{"formula": "an As dangling bond (backed by one Al, one Ga and one In) with added O near the interface of Al2O3 on As-terminated In0.5Ga0.5As(001)", "case": "0.8 Å into the In0.5Ga0.5As from interface 2, the lower As-terminated (001) face of In0.5Ga0.5As against Al2O3", "xc": "r2SCAN meta-GGA", "remark": "one site in one model; one charge is only metastable; a lower structure may be missing; the passivant also bonds to other atoms; the same calculation in HSE06 missed its lab check", "transition level above valence band of In0.5Ga0.5As (+1/0) [eV]": 0.24}
{"formula": "In vacancy near the heterointerface of In₀.₅Ga₀.₅As grown pseudomorphically on InP(001)", "case": "d = 2.2 Å from interface 1 into In₀.₅Ga₀.₅As, NN: 4 As", "xc": "r2SCAN meta-GGA", "remark": "one site in one model; a metastable level in HSE06; a broken-symmetry spin state; the same calculation in HSE06 missed its lab check", "transition level above valence band of In0.5Ga0.5As (-1/-2) [eV]": 0.14}